{"formula": "amorphous indium gallium oxide with an atomic In:Ga ratio of 3:1", "case": "O atom (bonded to 1 In and 2 Ga at 1.85 to 2.03 Å), defect-free, quenched sample 4", "xc": "LAK on r2SCAN geometries", "remark": "such values missed their lab check; a learned potential made the glass", "¹⁷O C_Q [MHz]": 5.67}
{"formula": "amorphous-phase InGaZnO4", "case": "O atom (bonded to 1 In, 1 Ga and 1 Zn; to 1 In, 1 Ga and 2 Zn without the defect; 1.64 Å from the defect) at interstitial H (charge -1; as a hydroxyl; nearest metals Zn at 2.2 Å, Zn at 2.4 Å, In at 2.8 Å, Ga at 2.9 Å and Zn at 3.1 Å)", "xc": "r²SCAN", "remark": "such values missed their lab check; a learned potential made the glass; metals trap two of the electrons, and in HSE06 such forms are almost never as stable as charge +1; includes a lasting rearrangement of the glass", "¹⁷O C_Q [MHz]": -2.85, "asymmetry parameter η of the electric field gradient tensor": 0.77}
{"formula": "amorphous 1:1:2 indium-gallium-zinc oxide", "case": "O atom (bonded to 1 Ga and 2 Zn; 2.89 Å from the defect) at interstitial H (charge +1; as a hydroxyl; nearest metals Ga at 2.4 Å, Zn at 2.5 Å, Ga at 3.2 Å, In at 3.3 Å and In at 3.6 Å)", "xc": "LAK on r2SCAN geometries", "remark": "such values missed their lab check; a learned potential made the glass", "¹⁷O C_Q [MHz]": 4.31}
{"formula": "amorphous 2:1:1 indium-gallium-zinc oxide", "case": "O atom (bonded to 2 In and 2 Zn; 2.61 Å from the defect) at an O vacancy holding two H (charge 0; as two H on metals; the missing O was bonded to 1 In, 1 Ga and 2 Zn; nearest metals In at 1.9 Å, Ga at 2.0 Å, Zn at 2.1 Å, Zn at 2.2 Å and Zn at 3.6 Å)", "xc": "LAK on r2SCAN geometries", "remark": "such values missed their lab check; a learned potential made the glass", "¹⁷O C_Q [MHz]": -2.35}
{"formula": "amorphous 5:1:6 indium-gallium-zinc oxide", "case": "O atom (bonded to 2 In and 2 Zn at 2.04 to 2.20 Å), defect-free, quenched sample 2", "xc": "LAK on r2SCAN geometries", "remark": "such values missed their lab check; a learned potential made the glass; the sign means little, as η is near 1", "¹⁷O C_Q [MHz]": -3.66}
{"formula": "amorphous In-Zn oxide (In:Zn = 1:2)", "case": "O atom (bonded to 4 Zn at 1.95 to 2.11 Å), defect-free, quenched sample 1", "xc": "LAK on r2SCAN geometries", "remark": "such values missed their lab check; a learned potential made the glass", "¹⁷O C_Q [MHz]": 2.95}
{"formula": "amorphous In-Ga-Zn oxide (In:Ga:Zn = 5:1:3)", "case": "O atom (bonded to 2 In and 2 Zn; 2.47 Å from the defect) at interstitial H (charge +1; as a hydroxyl; nearest metals Zn at 2.3 Å, In at 2.6 Å, In at 2.7 Å, In at 2.7 Å and Zn at 3.0 Å)", "xc": "r²SCAN", "remark": "such values missed their lab check; a learned potential made the glass", "¹⁷O C_Q [MHz]": 1.40, "asymmetry parameter η of the electric field gradient tensor": 0.65}
{"formula": "amorphous-phase In2O3", "case": "O atom (bonded to 3 In; 3.24 Å from the defect) at an O vacancy (charge +2; the missing O was bonded to 4 In; nearest metals In at 2.2 Å, In at 2.5 Å, In at 2.9 Å, In at 3.0 Å and In at 3.6 Å)", "xc": "r²SCAN", "remark": "such values missed their lab check; a learned potential made the glass", "¹⁷O C_Q [MHz]": 5.94, "asymmetry parameter η of the electric field gradient tensor": 0.48}
{"formula": "amorphous 4:1:1 indium-gallium-zinc oxide", "case": "O atom (bonded to 2 In and 1 Ga; 3.94 Å from the defect) at interstitial H (charge +1; as a hydroxyl; nearest metals In at 2.4 Å, In at 2.6 Å, In at 2.7 Å, Zn at 2.7 Å and In at 3.1 Å)", "xc": "r²SCAN", "remark": "such values missed their lab check; a learned potential made the glass", "¹⁷O C_Q [MHz]": 5.31, "asymmetry parameter η of the electric field gradient tensor": 0.01}
{"formula": "amorphous In-Ga oxide (In:Ga = 1:1)", "case": "O atom (bonded to 2 In and 1 Ga; 3.59 Å from the defect) at an O vacancy (charge +2; the missing O was bonded to 2 In and 1 Ga; nearest metals In at 2.1 Å, In at 2.7 Å, Ga at 3.0 Å, Ga at 3.1 Å and Ga at 3.2 Å)", "xc": "r²SCAN", "remark": "such values missed their lab check; a learned potential made the glass; includes a lasting rearrangement of the glass", "¹⁷O C_Q [MHz]": 5.81, "asymmetry parameter η of the electric field gradient tensor": 0.47}
{"formula": "amorphous 10:1:1 indium-gallium-zinc oxide", "case": "O atom (bonded to 2 In and 1 Ga at 1.79 to 2.12 Å), defect-free, quenched sample 1", "xc": "r2SCAN with semicore states", "remark": "such values missed their lab check; a learned potential made the glass", "¹⁷O C_Q [MHz]": 4.94}
{"formula": "amorphous 1:1:4 indium-gallium-zinc oxide", "case": "O atom (bonded to 1 Ga and 2 Zn; 2.96 Å from the defect) at an O vacancy (charge +2; the missing O was bonded to 1 In and 3 Zn; nearest metals Zn at 2.4 Å, Zn at 2.4 Å, Zn at 2.4 Å, In at 2.6 Å and Zn at 3.1 Å)", "xc": "LAK on r2SCAN geometries", "remark": "such values missed their lab check; a learned potential made the glass; includes a lasting rearrangement of the glass", "¹⁷O C_Q [MHz]": 3.43}
{"formula": "amorphous In-Zn oxide (In:Zn = 1:1)", "case": "O atom (bonded to 2 In and 2 Zn at 2.01 to 2.23 Å), defect-free, quenched sample 2", "xc": "LAK on r2SCAN geometries", "remark": "such values missed their lab check; a learned potential made the glass", "¹⁷O C_Q [MHz]": -3.13}
{"formula": "amorphous 4:2:3 indium-gallium-zinc oxide", "case": "O atom (bonded to 2 In, 1 Ga and 1 Zn; 2.95 Å from the defect) at an O vacancy (charge 0; the missing O was bonded to 2 In and 2 Zn; nearest metals In at 2.1 Å, Zn at 2.1 Å, Zn at 2.6 Å, In at 3.2 Å and In at 3.5 Å)", "xc": "r²SCAN", "remark": "such values missed their lab check; a learned potential made the glass; it may ionize in a larger cell; includes a lasting rearrangement of the glass", "¹⁷O C_Q [MHz]": -2.74, "asymmetry parameter η of the electric field gradient tensor": 0.42}
{"formula": "amorphous gallium zinc oxide with an atomic Ga:Zn ratio of 1:1", "case": "O atom (bonded to 2 Ga and 1 Zn at 1.85 to 1.98 Å), defect-free, quenched sample 1", "xc": "r2SCAN with semicore states", "remark": "such values missed their lab check; a learned potential made the glass", "¹⁷O C_Q [MHz]": -5.21}
{"formula": "amorphous gallium zinc oxide with an atomic Ga:Zn ratio of 5:1", "case": "O atom (neighbours Ga at 1.83 Å (which has 4 O), Ga at 1.90 Å (3 O), Zn at 1.99 Å (4 O); 3.01 Å from the defect) at an O vacancy (charge 0; the missing O was bonded to 2 Ga and 1 Zn; nearest metals Ga at 1.6 Å, Ga at 1.8 Å, Zn at 2.5 Å, Ga at 3.0 Å and Ga at 3.3 Å)", "xc": "r²SCAN", "remark": "such values missed their lab check; a learned potential made the glass", "¹⁷O C_Q [MHz]": 5.02, "asymmetry parameter η of the electric field gradient tensor": 0.76}